First-principles data

Q: What does r2SCAN ΔSCF on r2SCAN+rVV10 geometries give for a surface Si atom (bonded to 3 Si, and to Si of the adsorbate; 0.4 Å below the adsorbate-free surface's top heavy atom; one of 2 alike) beside intact adsorbed SiH2 on bare Si(100), with buckled dimers (p(2×2)) (coverage 0.85 per nm²) (remark: its lab check passed, but had no case like this)?
A: The Si 2p3/2 XPS peak position on a binding-energy scale zeroed at the adsorbate-free surface's vacuum level and calibrated with one measured line is 103.96 eV, the Si 2p3/2 relative binding energy (substrate line set to zero) is -0.28 eV, the initial-state contribution to the Si 2p3/2 core-level shift relative to the substrate peak is -0.28 eV and the Si 2p3/2 final-state shift vs. the substrate line is 0.00 eV.